Simulation summary

- WMo3Te3S2Se3 in Pm: LAK (remark: doubtful: it includes the strain energy of another functional's geometry) enthalpy of mixing ΔH_mix from the Pm end members WMo3S5Se3 and WMo3Te5Se3 18.76 meV/atom
- WMo3TeS4Se3 in #6: LDA (remark: doubtful: it includes the strain energy of another functional's geometry) enthalpy of mixing ΔH_mix from the Pm end members WMo3S5Se3 and WMo3Te5Se3 -0.377 meV/atom
- WMo3Te4SSe3 in #6: LAK (remark: doubtful: it includes the strain energy of another functional's geometry) enthalpy of mixing ΔH_mix from the Pm end members WMo3S5Se3 and WMo3Te5Se3 7.140 meV/atom